First-principles data

Ta-doped (11-22)[1-100] symmetric tilt GB in hcp Ru, segregation site: most compressed Ru, boundary area per solute atom = 0.95 nm²; r2SCAN (remark: this method missed its lab check); segregation energy from substitutional solution in bulk ruthenium (negative when the solute is bound): -0.03 eV